Q: What does rev-vdW-DF2 give for MnTi$_{2}$Se$_{6}$ (P$\bar{3}$1m)?
A: The formation energy is -0.91 eV/atom.

Task: estimate the r²SCAN result for Ru3Ge2 (Pnma).
Answer: formation energy 0.03 eV/atom

Task: estimate the r2SCAN+rVV10 result for CuNiFeKrS$_{4}$ (P2$_{1}$/c).
Answer: formation energy -0.37 eV/atom

Q: What does PBEsol give for NiPd$_{6}$Te (Fm$\bar{3}$m)?
A: The formation energy is -0.07 eV/atom.

Task: estimate the HSE06 result for CaMgTe$_{2}$ (I$\bar{4}$2d).
Answer: formation energy -1.30 eV/atom

Task: estimate the r²SCAN result for orthorhombic FeCoGe2 (Cmmm).
Answer: formation energy 0.01 eV/atom

Task: estimate the r²SCAN result for Pt$_{2}$IrO$_{6}$ (Pmn2$_{1}$).
Answer: formation energy -0.72 eV/atom

Task: estimate the r²SCAN result for V2ReMn (Fm-3m).
Answer: formation energy -0.31 eV/atom

Task: estimate the r2SCAN+rVV10 result for YSn$_{2}$S$_{3}$Cl (R3m).
Answer: formation energy -1.21 eV/atom

Q: What does r²SCAN give for Fe2Al5Ge3 (Cm)?
A: The formation energy is 0.03 eV/atom.

Task: estimate the r²SCAN result for defect chalcopyrite mercury gallium sulfide.
Answer: formation energy -0.67 eV/atom

Q: What does r2SCAN+rVV10 give for Sn$_{2}$SiS$_{4}$ (P$\bar{1}$) (no spin)?
A: The formation energy is -0.60 eV/atom.

Task: estimate the r²SCAN result for ZnMoN$_{2}$ (R3m).
Answer: formation energy -0.42 eV/atom

Task: estimate the r²SCAN result for CaNiC (P2$_{1}$/m) (no spin).
Answer: formation energy -0.06 eV/atom

Task: estimate the r²SCAN result for HfTiSiO6 (P21212).
Answer: formation energy -3.32 eV/atom

Q: What does r²SCAN give for Ca2Cu5N3 (Amm2)?
A: The formation energy is -0.23 eV/atom.

Task: estimate the r2SCAN+rVV10 result for BaCu$_{2}$Te$_{2}$ (I4/mmm).
Answer: formation energy -0.81 eV/atom

Task: estimate the r²SCAN result for CoS (P42/mnm).
Answer: formation energy -0.45 eV/atom
When CoS (P63/mmc) is measured, the formation enthalpy is -82.8 kJ/mol.

Q: What does r²SCAN give for Li$_{2}$NiMo$_{3}$N$_{6}$ (P6$_{3}$/mcm)?
A: The formation energy is -0.59 eV/atom.

Q: What does HSE06+D3 give for PdCrSe$_{3}$ (P$\bar{3}$1m)?
A: The formation energy is -0.61 eV/atom.

Task: estimate the r²SCAN result for chalcopyrite beryllium silicon nitride.
Answer: formation energy -1.39 eV/atom

Q: What does r²SCAN give for TaSn (Pmmm)?
A: The formation energy is 0.10 eV/atom.

Task: estimate the r²SCAN result for Zr$_{3}$Ti$_{2}$Mn$_{3}$ (P6/mmm).
Answer: formation energy -0.08 eV/atom

Task: estimate the r2SCAN+rVV10 result for Ga$_{2}$RuO$_{5}$(O$_{2}$) (P1).
Answer: formation energy -1.41 eV/atom